Formula	Functional	d_min(adatom–Cu) at the saddle point of the lowest-energy hopping path [Å]	Elevation above the unadsorbed surface's outermost atom at the activated state of the easiest hop [Å]	net Bader charge at the saddle point of the lowest-energy hopping path [e]	Magnitude of the adatom's Hirshfeld magnetic moment (spin only) at the easiest hop's transition state [μ_B]
single Mn adatom on Cu(111) with both in-plane lattice constants reduced by 3%	r2SCAN+rVV10	2.41	1.96	0.62	4.87